DFT results

BEEF-vdW predicts that Si2S in P21/m has a Hill-averaged shear modulus G_H of 21.14 GPa, an E_Hill of 51.35 GPa and a ν_H of 0.214. PBEsol gives Ag₂SiSeTe₂ in Cmc2₁ a Hill-averaged shear modulus G_H of 14.86 GPa, an E_Hill of 40.65 GPa, a ν_H of 0.368, a polycrystalline longitudinal sound velocity of 3.491 km s⁻¹ and a polycrystalline shear wave velocity of 1.595 km s⁻¹. SevenNet-l3i5 (machine-learned potential) predicts that ZnSnO₃ in R32 has a Hill-averaged shear modulus G_H of 48.60 GPa, an E_Hill of 131.7 GPa, an elastic stiffness coefficient c11 of 241.9 GPa, an elastic stiffness coefficient c12 of 136.7 GPa, an elastic stiffness coefficient c13 of 95.26 GPa and an elastic stiffness coefficient c33 of 227.7 GPa. PET-OMat-S (machine-learned potential) gives Zr3Ti3Ir2 in R32 (remark: doubtful: the cell is unstable against strain in DFT) a Hill-averaged shear modulus G_H of 24.05 GPa, an E_Hill of 68.48 GPa, a ν_H of 0.424, a polycrystalline longitudinal sound velocity of 4.420 km s⁻¹, a polycrystalline shear wave velocity of 1.607 km s⁻¹ and a Debye temperature derived from elastic moduli of 207.8 K. SOGGA11 predicts that Be2Si2AsP3 in Pm has a Hill-averaged shear modulus G_H of 56.65 GPa, an E_Hill of 141.8 GPa, a maximum zone-centre vibrational frequency of the computational cell of 606.4 cm⁻¹, a ΔE_mix vs. Pmn21 BeSiP₂ and Pmn21 BeSiAs₂ of 4.460 meV per atom, a ν_H of 0.251 and a polycrystalline longitudinal sound velocity of 7.605 km s⁻¹. PET-OMat-S (machine-learned potential) predicts that Ti2CoGe in Pmc21 has a Hill-averaged shear modulus G_H of 59.28 GPa, an E_Hill of 156.2 GPa, a maximum zone-centre vibrational frequency of the computational cell of 291.8 cm⁻¹, a ν_H of 0.317, a polycrystalline longitudinal sound velocity of 5.924 km s⁻¹ and a polycrystalline shear wave velocity of 3.066 km s⁻¹. MACE-MPA-0+D3(BJ) (machine-learned potential) predicts that Ca₂LaInSe₂S₂ in P2/m has a Hill-averaged shear modulus G_H of 22.77 GPa, an E_Hill of 57.42 GPa, a maximum zone-centre vibrational frequency of the computational cell of 216.5 cm⁻¹, a ΔE_mix vs. P2/m Ca₂LaInSe₄ and P2/m Ca₂LaInS₄ of 10.81 meV per atom, a ν_H of 0.261 and a polycrystalline longitudinal sound velocity of 3.988 km s⁻¹. MACE-MPA-0 (machine-learned potential) predicts that Sr₂UCoO₆ in Fm-3m has a Hill-averaged shear modulus G_H of 31.45 GPa, an E_Hill of 85.92 GPa, an elastic stiffness coefficient c11 of 148.8 GPa, an elastic stiffness coefficient c12 of 85.90 GPa, an elastic stiffness coefficient c44 of 31.44 GPa and a maximum zone-centre vibrational frequency of the computational cell of 718.4 cm⁻¹. LDA predicts that Ca₃PBr₂Cl in P4/mmm has a Hill-averaged shear modulus G_H of 29.06 GPa, an E_Hill of 72.13 GPa, a ΔE_mix vs. Pm-3m Ca₃PBr₃ and Pm-3m Ca₃PCl₃ of 4.847 meV per atom, a ν_H of 0.241, a polycrystalline longitudinal sound velocity of 5.188 km s⁻¹ and a polycrystalline shear wave velocity of 3.030 km s⁻¹. r2SCAN gives CsRbOsO4 in I-4 a Hill-averaged shear modulus G_H of 2.93 GPa, an E_Hill of 8.27 GPa, a ΔE_mix vs. I-42m Rb₂OsO₄ and I-42m Cs₂OsO₄ of 0.710 meV per atom, a ν_H of 0.412, a polycrystalline longitudinal sound velocity of 2.163 km s⁻¹ and a polycrystalline shear wave velocity of 0.838 km s⁻¹. SevenNet-0 (machine-learned potential) gives IrPd₈ in I4/mmm a Hill-averaged shear modulus G_H of 47.21 GPa, an E_Hill of 129.7 GPa, an elastic stiffness coefficient c11 of 253.6 GPa, an elastic stiffness coefficient c12 of 100.5 GPa, an elastic stiffness coefficient c13 of 156.4 GPa and an elastic stiffness coefficient c33 of 206.7 GPa. PET-OMat-S (machine-learned potential) predicts that Sc₂RhGa₃ in P6₃/mmc has a Hill-averaged shear modulus G_H of 60.59 GPa, an E_Hill of 152.5 GPa, an elastic stiffness coefficient c11 of 168.3 GPa, an elastic stiffness coefficient c12 of 65.55 GPa, an elastic stiffness coefficient c13 of 72.88 GPa and an elastic stiffness coefficient c33 of 191.7 GPa.